Within PBE0, Nb$_{2}$La$_{2}$PbO$_{9}$ [I4/mmm] (fixed BaLa$_{2}$Nb$_{2}$O$_{9}$ cell) is found to have a theoretical band gap of 3.47 eV.